DFT results

At the PBEsol level, the (11-20) facet of BaAuZnIn intermetallic in R3m (6.8 Å thick film) shows a surface energy γ of 0.68 J/m^2.
According to r2SCAN, the (100) facet of Au3Ag4In2 intermetallic in C2/m (8.8 Å thick film) has a surface energy γ of 0.91 J/m^2.
According to PBEsol, the (110) facet of Ra2YMoO6 (radium yttrium molybdenum oxide) in Fm-3m (8.9 Å thick film) has a surface energy γ of 1.24 J/m^2.
At the PET-OMat-S (machine-learned potential) level, the (001) facet of VIr2 intermetallic in I41/amd (17.3 Å thick film) shows a surface energy γ of 3.18 J/m^2.